Simulation summary

Compound & Space group & Functional & Computed smallest direct gap [eV] & Computed electronic band gap Eg with SOC included [eV] & Computed minimum direct band gap with spin-orbit coupling [eV] \\
\hline
CsK2Ag3Bi2 & R-3m & HSE06 & 1.48 & 1.09 & 1.09 \\